Simulation summary

A neutral iridium monovacancy (V_Ir) (13-fold site) in TaIr₃Al₂ in P4/mmm, No. 123 (24-atom supercell, referenced to the pure elements) was studied in SCAN (remark: doubtful: it includes the strain energy of another functional's geometry), where its formation energy equals 3.2 eV. The (112̄0) surface of LaNiGa in P6₃/mmc, No. 194 (4.3 Å thick layer) was studied in HSE, where its density of states within about 0.2 eV of the Fermi level equals 0.696 states/eV per atom. Within HSE, a neutral selenium antisite on the sulfur site (Se_S) (site 2 of 2) in a sheet of Sb₂SSeTe (calculated in a cell of 20 atoms) is found to have an ionization energy of 5.3 eV. Within PET-OMAD-S (machine-learned potential), the neutral zinc self-interstitial (Znᵢ) in Sr₄Zn₃Ge in Pmm2, No. 25 (32-atom supercell, referenced to the pure elements) is found to have a formation energy of 0.4 eV. The (100) surface of CoNi2Zn in I4/mmm (3.5 Å film) was studied in r²SCAN, where its mean distance to the nearest neighbour equals 2.402 Å, its distance between the film's outermost nuclei equals 2.245 Å and its shortest distance between two atoms equals 2.371 Å. The (010) surface of K₂Ag₂GeSe₄ in Fddd, No. 70 (6.8 Å thick layer) was studied in HSE, where its ionization energy equals 5.5 eV. Zirconium replacing niobium (Zr_Nb) in ordered Ta₀.₅Nb₀.₅W in F4̄3m, No. 216 (1 out of 8) was studied in r2SCAN+SOC, where its density of states within about 0.4 eV of the Fermi level equals 0.736 states/eV per atom. The (0001) surface of Pd₂Sn₃ in P6₃/mmc, No. 194 (13.0 Å thick layer) was studied in WC (remark: doubtful), where its density of states within about 0.2 eV of the Fermi level equals 0.487 states/eV per atom. Within HSE, a neutral Zn vacancy (site 3 of 8) in Zn8S5SeTe2 in P3m1 (48-atom cell) (remark: doubtful) is found to have a net spin moment of the cell of 0.000 μB. Within HSE, the (110) surface of Sc₂IrAg in Fm3̄m, No. 225 (9.3 Å thick layer) is found to have a work function of 3.7 eV. The (101̄0) surface of ScNiAl in P6̄2m, No. 189 (5.9 Å thick layer) was studied in MACE-MPA-0 (machine-learned potential), where its surface energy equals 1.5 J/m2. A nanosheet of Ga₃TeSeS in Cm, No. 8 (1 layer thick) was studied in HISS+SOC, where its calculated band gap equals 2.5 eV. Within HSE, the (101̄0) surface of AuBi₂Sb in R3̄m, No. 166 (7.4 Å thick layer) is found to have a calculated band gap of 0.0 eV. Within HSE12s, the (100) surface of Ta₄Ru in I4/m, No. 87 (3.6 Å thick layer) is found to have a work function of 4.0 eV. Lanthanum replacing strontium (La_Sr) in Sr₂AuZn₄Ge₃ in C222, No. 21 (1 out of 6) was studied in r²SCAN, where its density of states within about 0.4 eV of the Fermi level equals 0.290 states/eV per atom. The (0001) surface of hcp elemental tin in P6₃/mmc, No. 194 (16.0 Å thick layer) was studied in HSE, where its density of states within about 0.2 eV of the Fermi level equals 0.545 states/eV per atom. The (10-11) surface of Ti6Ni7 in R-3m (8.1 Å film) was studied in GGA-PBEsol, where its net magnetic moment equals 0.1 μB/atom. Cd₂Zn₄S₅Te in P3, No. 143 was studied in PET-OMat-S (machine-learned potential), where its formation energy equals -0.7 eV/atom. A thin film exposing the (0001) face of BaPb₃ (thickness ≈ 14 Å) was studied in GGA-PBEsol, where its work function equals 3.2 eV. The (101̄0) surface of TaCo in P6₃/mmc, No. 194 (4.3 Å thick layer) was studied in GGA-PBEsol, where its density of states within about 0.2 eV of the Fermi level equals 1.481 states/eV per atom, its spin polarisation near the Fermi level equals -0.10 % and its largest spin moment on one atom equals 0.737 μB. The (110) surface of LiCaCoH₆ in F4̄3m, No. 216 (7.1 Å thick layer) was studied in DFT-LDA (remark: doubtful: it includes the strain energy of another functional's geometry), where its surface energy equals 0.7 J/m2. In substituting for Zn in YPdZn in P31m (1 in 9) was studied in HSE, where its substitution energy equals -0.4 eV. Within HSE, LiIn₂BiS₂ in I4̄m2, No. 119 is found to have a volume of 27 Å³/atom. Gadolinium replacing terbium (Gd_Tb) in Ba₂TbSbO₆ in Fm3̄m, No. 225 (1 out of 4) was studied in TASK, where its net spin moment of the cell equals 25 μB and its largest spin moment on one atom equals 6.725 μB.